Simulation summary

We ran DFT (r2SCAN) on Se substituting for S (4-fold site) in LaMo6S8 [R-3] (1 in 16) (remark: doubtful) and found that its density of states within about 0.4 eV of the Fermi energy is 0.288 states/eV per atom.